Ta$_2$W$_2$C$_3$N (Fmm2) was studied in DFT-PBE, where its formation energy equals -0.4 eV per atom.

CrFeTe2 (P-3m1) was studied in DFT-PBE (remark: doubtful: it includes the strain energy of another functional's geometry), where its formation energy equals 0.2 eV per atom.